Calculated properties

Calculations on selenium substituting for antimony (Se_Sb) (next to 3 Al and 1 Ga) in Ga5Al3Sb8 in No. 35 (substitution level 1/16) with SevenNet-0 (machine-learned potential) yield a substitution energy E_sub of -0.82 eV.
Calculations on aluminum substituting for cadmium (Al_Cd) (site 1 of 2) in Cd2HgSe3 in No. 146 (substitution level 1/8) with DFT-HSE06 yield a theoretical largest E_g near the Fermi energy of 0.736 eV and a theoretical gap between the highest occupied and lowest unoccupied levels of 0.000 eV.
Calculations on the (110) MnCoPtGa surface in No. 216 (6.3 Å thick film) with DFT-r2SCAN yield a density of states within about 0.2 eV of the Fermi energy of 0.449 states/eV per atom, a spin polarisation near the Fermi level of -16.82 % and a max. atomic spin moment m_s of 3.981 Bohr magnetons.
Calculations on selenium substituting for iodine (Se_I) in PtBr2I2 in No. 65 (substitution level 1/10) with r2SCAN+D3(BJ)-ATM yield a total magnetic moment per cell of 1 Bohr magnetons and a max. atomic spin moment m_s of 0.561 Bohr magnetons.
With HISS, we obtain for an isolated sheet of TaOI2 an electron affinity (EA) of 3.65 eV.
Calculations on CaAu6Zn6 in No. 191 with vdW-DF3-opt1 yield a density of states within about 0.4 eV of the Fermi energy of 0.331 states/eV per atom.
Calculations on Zr3TiS8 in R-3m with HSE06+D3 yield a theoretical band gap of 1.34 eV.
With DFT-PBEsol, we obtain for HfAgCuIn in No. 216 a theoretical band gap of 0.00 eV.
Calculations on a neutral selenium interstitial (Se_i) in spinel MgIn2Se4 (28 atoms per supercell) with rev-vdW-DF2 yield a theoretical gap between the highest occupied and lowest unoccupied levels of 0.000 eV.
With DFT-r2SCAN, we obtain for a neutral Si vacancy in ScHf5Si4 in P4/m (40-atom cell) a density of states within about 0.4 eV of the Fermi energy of 0.709 states/eV per atom.
With optB88-vdW, we obtain for Pd3Te2Se2 in No. 8 a density of states within about 0.4 eV of the Fermi energy of 0.437 states/eV per atom.
Calculations on In6PSb5 in No. 5 with DFT-PBEsol yield an enthalpy of formation of -0.08 eV per atom.
Calculations on the (11-20) KUF6 surface in No. 148 (3.8 Å thick film) with DFT-HSE06 yield a theoretical band gap of 4.31 eV.
Calculations on a neutral niobium vacancy defect (Vac_Nb) in a sheet of NbMoSe4 (36 atoms per supercell) with DFT-r2SCAN yield a density of states within about 0.4 eV of the Fermi energy of 0.418 states/eV per atom.
Calculations on I substituting for S (site 3 of 3) in Rb2Ag4S3 in C2/m (1 in 12) with DFT-HSE06 (remark: doubtful: it includes the strain energy of another functional's geometry) yield a substitution energy E_sub of 0.66 eV.
With PBEsol+D3, we obtain for a neutral aluminum-on-arsenic antisite defect (Al_As) (site 6 of 6) in GaAl2As3 in No. 6 (24 atoms per supercell) (remark: doubtful) a total magnetic moment per cell of 0.113 Bohr magnetons and a max. atomic spin moment m_s of 0.029 Bohr magnetons.
Calculations on a neutral Sn vacancy (next to 6 Ni) in Ni3InSn5 in P6/mmm (27-atom cell, from the pure elements) with DFT-r2SCAN yield a defect formation energy of 2.13 eV.
With DFT-HSE06, we obtain for zirconium substituting for scandium (Zr_Sc) in ScAg3Zn2 in No. 194 (substitution level 1/6) a substitution energy E_sub of 0.71 eV.
Calculations on a neutral copper-on-sulfur antisite defect (Cu_S) in CuHgSI in No. 33 (32-atom simulation cell, with respect to the elemental phases) with DFT-PBEsol (remark: doubtful) yield a defect formation energy of 2.07 eV.
Calculations on Fe2Co3Ga in C2/m with DFT-PBEsol yield an enthalpy of formation of -0.09 eV per atom.
With vdW-DF2, we obtain for the (101) Ag3Cu7 surface in No. 123 (5.6 Å thick film) (remark: doubtful) a density of states within about 0.2 eV of the Fermi energy of 0.342 states/eV per atom.
With DFT-PBEsol, we obtain for the (110) surface of Mn2RuSn in F-43m (6.4 Å film) a density of states within about 0.2 eV of the Fermi energy of 1.027 states/eV per atom, a spin polarisation near the Fermi level of 0.74 % and a max. atomic spin moment m_s of 3.544 Bohr magnetons.
With vdW-DF-cx, we obtain for P substituting for O (site 2 of 3) in Sr2SnO4 in P42/ncm (1 in 16) (remark: doubtful: the moment doesn't fit the electron count, so bands are partly filled on this k-mesh) a total magnetic moment per cell of 0.865 Bohr magnetons and a max. atomic spin moment m_s of 0.269 Bohr magnetons.
With BLYP, we obtain for the (10-10) K5CuSb2 surface in No. 166 (6.8 Å thick film) (remark: doubtful: it includes the strain energy of another functional's geometry) a specific surface energy of 0.45 J/m².